Computed values

rev-vdW-DF2 gives the band of the C-C stretch of CH bonded to two C and Ru (mixed with the bend of CH bonded to two C and Ru; the higher in wavenumber of 2 such; 2 modes per cell) at the reacting site after the step O-H* + RuCpEt(CO)2 → O-Ru(C5H5)(CO)2* + C2H6 on α-cristobalite SiO2(101) slab bearing 4.9 single silanols (≡Si-OH) per square nanometer of surface (computational cell 1.6 nm² in area) (remark: not checked against measurements; the product may have lower forms) an out-of-plane IR intensity per cell of 0.4 km/mol.